DFT (PBEsol) run on Hf₆CoNi₃Si₆ [Cm], +1.5% biaxial strain in the (001) plane finished: density of states within about 0.4 eV of the Fermi level = 0.526 states/eV per atom, mean in-plane stress, positive in tension = 5.054 GPa
DFT (PBEsol) run on NaSr2O6Br [Fm-3m] finished: lowest optical phonon at the zone centre (negative if imaginary) = -110.9 cm⁻¹
r2SCAN meta-GGA run on Ba₂ZrTiO₆ [Pmm2], +1.5% uniaxial strain along [001], other dimensions held finished: mean electron mass = 0.82 electron masses
DFT (PBEsol) run on SrSnZr₂O₆ [P4/mmm] finished: energy of formation = -2.89 eV per atom
r2SCAN meta-GGA run on Rb₂PdC₂ [P3̄m1] (remark: doubtful) finished: hole mass (harmonic mean over directions) = 0.686 m_e
DFT (PBEsol) run on wurtzite aluminium nitride [P6₃mc], +1.6% uniaxial strain along [11-20] finished: mean transverse strain = -0.421 %
r2SCAN meta-GGA run on Pb₂ZrSnO₆ [P4mm] (remark: doubtful: it includes the strain energy of another functional's geometry) finished: energy of formation = -2.23 eV per atom
DFT-LDA run on tetragonal CsO2 [I4/mmm], -1.2% biaxial strain in the (001) plane finished: lowest optical phonon at the zone centre (negative if imaginary) = 168.7 cm⁻¹
DFT (PBE) run on Ga₄PAs₂Sb [Pm] finished: mean distance from the Ga site to its 4 nearest neighbours = 2.516 Å
r2SCAN meta-GGA run on HfZrTi₂N₄ [C2/m] finished: lattice constant a = 10.27 Å, lattice constant b = 3.126 Å, lattice constant c = 5.416 Å, density = 8.177 g/cm³, mean distance to the nearest neighbour = 2.176 Å, β of the conventional cell = 100.1 °
HSE06@PBE run on Ga2AlP2As [P3m1], -3.6% biaxial strain in the (0001) plane finished: calculated smallest direct gap = 2.221 eV
DFT (PBEsol) run on BaSrTi₂O₆ (BST 50/50) [Fm3̄m], +2.4% biaxial strain in the (001) plane finished: mean electron mass = 0.59 electron masses